Calculated properties

Calculations on Ga1 Sb1 (F-43m) (under [111] uniaxial compressive stress) with r2SCAN (remark: past the first instability in r2SCAN) yield a shortest Ga–Sb bond length at peak stress among bonds present in the unstrained crystal of 2.54 Å and a largest separation of initially neighbouring gallium and antimony atoms at the highest stress reached of 2.67 Å.